Computed values

Calculations on La2CuSi (space group P4/mmm) with GGA-PBE yield a formation energy of -0.34 eV per atom.
Calculations on La3Tl (space group Pm-3m) with SevenNet-l3i5 (machine-learned potential) yield a formation energy of -0.26 eV per atom.